Within DFT-PBE, a sheet of Ti2Sn2ReSe10 is found to have a mean distance to the nearest neighbour of 2.579 Å, a height between the outermost atoms of 3.292 Å, a lattice constant a of 6.309 Å, a lattice constant b of 18.41 Å and a mean distance from the Re site to its 6 nearest neighbours of 2.540 Å.
Within DFT-PBE, TaNbN [P3m1] (on the lattice of TaNbC) is found to have a mean distance to the nearest neighbour of 2.192 Å and a mean distance from the N site to its 6 nearest neighbours of 2.195 Å.
Within DFT-PBEsol, monoclinic Ag3Cu5O4 [Cm, no. 8] (+3% biaxial strain parallel to (001), zero out-of-plane strain) is found to have a mean distance to the nearest neighbour of 1.915 Å, a shortest distance from Ag to its first shell of neighbours of 2.103 Å and a longest distance from Ag to its first shell of neighbours of 2.206 Å.
Within DFT-PBE, orthorhombic CdZn3O4 [Amm2, no. 38] (lattice fixed to that of MgZn3O4) is found to have a mean distance to the nearest neighbour of 1.956 Å and a mean distance from the Cd site to its 4 nearest neighbours of 2.146 Å.
monoclinic HfWO4 [P2_1/c, no. 14] (+1% [010] uniaxial strain, lateral dimensions fixed) was studied in DFT (LDA), where its mean distance to the nearest neighbour equals 2.003 Å, its shortest distance from Hf to its first shell of neighbours equals 2.044 Å and its longest distance from Hf to its first shell of neighbours equals 2.131 Å.
Within DFT-PBEsol, hexagonal WMo3N4 [P-6m2, no. 187] ([11-20], [1-100] shear strain component = +3.6%) is found to have a mean distance to the nearest neighbour of 2.132 Å, a shortest distance from Mo to its first shell of neighbours of 2.125 Å and a longest distance from Mo to its first shell of neighbours of 2.232 Å.
cubic CdTe (lattice fixed to that of HgTe) was studied in DFT-PBE, where its mean distance to the nearest neighbour equals 2.887 Å and its mean distance from the Cd site to its 4 nearest neighbours equals 2.887 Å.
orthorhombic ZnBi2O6 [Pmn2_1, no. 31] (+2.4% [010] uniaxial strain, lateral dimensions fixed) was studied in DFT-PBE, where its mean distance to the nearest neighbour equals 2.095 Å, its shortest distance from Bi to its first shell of neighbours equals 2.121 Å and its longest distance from Bi to its first shell of neighbours equals 2.236 Å.